With PBE0-D3(BJ)//ωB97X-D3(BJ), we obtain for the reactant complex of the gas-phase abstraction Ir(MeCp)(chd) + NH2 → Ir(cyclo[CH2CHCHCHCHCH])(MeCp) + NH3 (doublet; chd: 1,3-cyclohexadiene) (remark: not checked against measurements) an enthalpy at 298 K relative to the separated reactants of -85.1 kJ/mol.
With HSE06 on r²SCAN geometries, we obtain for an O atom (bonded to 3 In and 1 Ga; 3.65 Å from the defect) at interstitial H (charge +1; as a hydroxyl; nearest metals Ga at 2.5 Å, In at 2.7 Å, Ga at 2.9 Å, Ga at 3.2 Å and In at 3.2 Å) in amorphous In-Ga oxide (In:Ga = 3:1) (remark: such values missed their lab check; a learned potential made the glass) a quadrupole coupling C_Q of ¹⁷O of -3.69 MHz.
With PBEsol, we obtain for Ruddlesden-Popper Sr5Ti4O13 ((001) film clamped to the lattice of SrMoO3, space group Cmc21, the ideal Ruddlesden-Popper cell's axes a ≤ b) (remark: not checked against measurements; the cell is polar, so this may be a frozen ferroelectric's response) an ionic polarization from formal charges of 17.5 μC/cm².
With harmonic transition-state theory on rev-vdW-DF2, we obtain for the splitting of surface-bound Mo(NH)I$_2$ into surface-bound MoNI$_2$ and one hydrogen adatom on the (001) face of beta-Mo$_2$N terminated by molybdenum and nitrogen (remark: this method missed its lab check on barriers) a log10 of the backward rate constant in s⁻¹ (300 °C, per site at unit coverages) of 2.0.
With RPBE//rev-vdW-DF2, we obtain for the reaction Hacac* → acac* + H* on Si-terminated PtSi(011) (axes b < a < c) (Hacac: acetylacetone (enol), acac: acetylacetonate) (remark: not checked against measurements) a reaction energy (each species adsorbed separately) of -0.72 eV.
With PBEsol + Boltzmann transport with a constant relaxation time, we obtain for LaNiSi$_2$ (Cmcm, No. 63) (r2SCAN structure, axes c < a < b) (remark: the same calculation in r2SCAN missed its lab check on Hall coefficients for a constant mean free path; so anisotropic that a polycrystal's value can lie far from the mean) an ordinary weak-field Hall coefficient at 295 K (negative if electron-like) (field along a) of 2.98 ×10⁻¹⁰ m³/C, an ordinary weak-field Hall coefficient at 295 K (negative if electron-like) (field along b) of 0.056 ×10⁻¹⁰ m³/C, an ordinary weak-field Hall coefficient at 295 K (negative if electron-like) (field along c) of 3.31 ×10⁻¹⁰ m³/C and an ordinary weak-field Hall coefficient at 295 K (negative if electron-like) (averaged over directions) of 2.12 ×10⁻¹⁰ m³/C.
Calculations on a single gas-phase pair of neutral O and Tc atoms (lowest electronic state found, spin-unrestricted) with scalar-relativistic r²SCAN yield a net number of unpaired spins (1 Å apart) of 1, a net number of unpaired spins (1.1 Å apart) of 1, a net number of unpaired spins (1.2 Å apart) of 1, a net number of unpaired spins (1.3 Å apart) of 1, a net number of unpaired spins (1.4 Å apart) of 1 and a net number of unpaired spins (1.5 Å apart) of 5.
Calculations on F interstitial migration in WN (tungsten mononitride) (Pm$\bar{3}$m, No. 221) (at rest F takes a site of N and pushes that atom out, at the highest saddle for diffusion in three dimensions, F next to 3 W and 3 N) with r2SCAN yield a vibrational energy ħω of F in the fixed host (lower of two modes across the path) of 88 meV and a vibrational energy ħω of F in the fixed host (higher of two modes across the path) of 88 meV.
Calculations on gaseous ZrCl(OH) (name: chloro(hydroxo)zirconium) with PBE0-D3(BJ)//ωB97X-D3(BJ) (remark: not checked against measurements; a ground state's spin is unsure) yield an adiabatic ionization energy of 6.69 eV, a vertical electron affinity of 0.78 eV and an adiabatic electron affinity of 0.84 eV.
With r2SCAN, we obtain for an O atom (bonded to 3 In and 1 Zn; 1.89 Å from the defect) at interstitial H (charge -1; as a hydroxyl; nearest metals Zn at 2.3 Å, Ga at 2.4 Å, In at 2.6 Å, In at 2.6 Å and In at 2.9 Å) in amorphous In-Ga-Zn oxide (In:Ga:Zn = 10:1:1) (remark: not checked against measurements; a learned potential made the glass; it may ionize in a larger cell; metals trap two of the electrons, and in HSE06 such forms are almost never as stable as charge +1; includes a lasting rearrangement of the glass; without the cell's charged background, about 0.2 eV higher per unit of positive charge; with the core hole its sign may differ) an initial-state O 1s binding-energy shift (relative to its element's mean in the defect-free film) of 0.07 eV and an initial-state O 1s binding-energy shift (relative to the same atom without the defect) of 0.38 eV.
With rev-vdW-DF2, we obtain for MoOCl$_4$ on Mo(110) with 10.7 preadsorbed Si atoms per nm² (1.12 nm² cell) (remark: the surface itself rearranges; an adsorbed state may be short-lived; it may split as it lands; a ligand has nearly left the adsorbed molecule) a net Bader charge on the adsorbate of -1.56 e, a work function change on adsorption of 0.48 eV and a highest harmonic wavenumber of the adsorbate of 699 cm-1.
Calculations on an intermediate of the gas-phase ligand exchange TaCl5 + Al(C2H5)3 → Ta(C2H5)Cl4 + Al(C2H5)2Cl (singlet, with both the old and the new bonds) with ωB97M-V//ωB97X-D3(BJ) (remark: not checked against measurements) yield an enthalpy at 298 K relative to the separated reactants of -83.6 kJ/mol.
With HISS, we obtain for an N vacancy near the interface of pseudomorphic Al0.25Ga0.75N on GaN(0001) (6.2 Å into the GaN from interface 2, the N face, (000-1), of GaN against Al0.25Ga0.75N, at a site bonded to 4 Ga) (remark: one site in one model; the same calculation in HSE06 missed its lab check) a transition level above valence band of GaN (+3/+1) of 0.87 eV, a transition level above valence band of GaN (+1/0) of 3.61 eV and a transition level above valence band of GaN (0/-1) of 3.67 eV.
With HSE06 at r²SCAN's lattice, we obtain for N on O's site next to Sr on Hf's site in monoclinic HfO2 (P21/c) (charge +3, at a 3-fold site of O, C1 symmetry, local vibrational mode: the highest of 2, mainly a stretch of O-N) (remark: its lab check passed, but had no case like this) a harmonic wavenumber of 1429 cm-1.
Calculations on CaZrO$_3$ with the perovskite structure ((111) film at +2% biaxial strain, space group P21/c) with LDA (remark: not checked against measurements) yield a strain energy relative to the stress-free cell of 33.1 meV per formula unit and a mean in-plane stress (positive if tensile) of 4.1 GPa.
Calculations on the reaction SiN* → N* + Si* on Al-terminated Al3Ti(110) with harmonic transition-state theory on RPBE//rev-vdW-DF2 yield a log10 of the forward rate constant in s⁻¹ (200 °C) of 7.6, a log10 of the forward rate constant in s⁻¹ (300 °C) of 8.5, a log10 of the forward rate constant in s⁻¹ (400 °C) of 9.1 and a log10 of the backward rate constant in s⁻¹ (300 °C, per site at unit coverages) of 8.1.
With PW6B95-D3(BJ)//ωB97X-D3(BJ), we obtain for gaseous IrH(NH2)Cl3 (remark: a ground state's spin is unsure; strong spin-orbit coupling is left out) an energy of the triplet relative to the singlet of -10.3 kJ/mol.
Calculations on HfSi2 (Cmcm) (0.2 at.% excess Hf) with RPBE + transition-state theory with r²SCAN vibrations (remark: the same calculation in r2SCAN missed its lab check on diffusion in compounds; a lower path may exist) yield a Arrhenius activation energy at 300 °C of the net-transport (not tracer) diffusivity of Si (along a) of 1.36 eV, a log10 of the net-transport (not tracer) diffusivity of Si in cm²/s at 100 °C (along a) of -21.7, a log10 of the net-transport (not tracer) diffusivity of Si in cm²/s at 300 °C (along a) of -15.3 and a log10 of the net-transport (not tracer) diffusivity of Si in cm²/s at 400 °C (along a) of -13.5.
With LAK on r²SCAN geometries, we obtain for an In atom (neighbours O at 2.02, 2.03, 2.14, 2.26 and 2.61 Å; nearest metal Ga at 3.16 Å; 4.32 Å from the defect) at an O vacancy (charge +1; the missing O was bonded to 3 Ga; nearest metals Ga at 1.8 Å, Ga at 2.0 Å, Ga at 2.4 Å, Ga at 2.8 Å and Zn at 3.4 Å) in amorphous InGaZnO4 (cooled at 3 K/ps) (remark: not checked against measurements; a learned potential made the glass; the isotropic part lacks core polarization; this form is never the stable one in HSE06) an isotropic ¹¹⁵In hyperfine coupling of -22.5 MHz, a principal ¹¹⁵In hyperfine value (smallest in size) of -21.5 MHz, a principal ¹¹⁵In hyperfine value (middle in size) of -22.4 MHz and a principal ¹¹⁵In hyperfine value (largest in size) of -23.7 MHz.
With r²SCAN-D4//ωB97X-D3(BJ), we obtain for the gas-phase ligand exchange MoH2Cp2 + Al(CH3)3 → MoH2(CH3)Cp + Al(CH3)2Cp (remark: not checked against measurements) a reaction enthalpy at 298 K of 230.1 kJ/mol.
Calculations on wz-Al$_{0.75}$Sc$_{0.25}$N:Ca,Hf with 2.08% Ca and 2.08% Hf as percentages of all cation sites (stress-free, one quasi-random Al34Sc12HfCaN48 cell, uniform polarization reversal through the layered hexagonal structure) with r²SCAN+rVV10 yield a volume per cation site (at the transition state) of 21.81 Å³, a c/a ratio (at the transition state) of 1.288 and a computed band gap (at the transition state) of 2.32 eV.
Calculations on wz-GaN:Ca,Hf with 8.33% Ca and 8.33% Hf as percentages of all cation sites ((0001) film at 0% biaxial strain, one quasi-random Ga40Ca4Hf4N48 cell) with LDA (remark: not checked against measurements) yield a longitudinal sound speed along c at open circuit of 7.01 km/s.
With r2SCAN, we obtain for aluminum on a rhodium site at a coherent twin boundary (CTB) on (111) in Rh (elemental rhodium) (Fm$\bar{3}$m, No. 225) a Bader charge of Al (on the site nearest the fault plane) of 2.11 e, a distance from Al to its nearest atom (on the site nearest the fault plane) of 2.678 Å, a Bader charge of Al (far from the fault) of 2.12 e, a distance from Al to its nearest atom (far from the fault) of 2.672 Å and a relaxation volume (far from the fault) of -0.2 Å³.
Calculations on gaseous RuF2 with PBE0-D3(BJ) (remark: spin-orbit coupling is treated only roughly) yield a dipole moment of 0.00 D, a HOMO energy of -7.98 eV, a computed HOMO-LUMO gap of 4.25 eV, a zero-point energy of 9.3 kJ/mol, a standard entropy at 298 K of 269 J/(mol K) and a harmonic wavenumber of the strongest infrared band of 679 cm-1.